Formula & Functional & Remark & Shortest adatom–Se bond length at the saddle point of the hop with the lowest activation energy [angstrom] & Saddle-point height over the outermost atom of the clean surface, lowest-energy hopping path [angstrom] & q_Bader at the saddle point of the easiest hop [e] & Adatom spin moment magnitude (Hirshfeld) at the lowest-barrier hopping saddle point [Bohr magnetons] \\
\hline
single Zn adatom on a WSe2 monolayer & r²SCAN+rVV10 & - & 3.44 & 3.00 & 0.04 & 0.00 \\
a single Ag adatom on monolayer 1T-HfSe2 & r²SCAN+rVV10 & may depend on the cell and k-mesh & 2.53 & 1.54 & 0.47 & 0.00 \\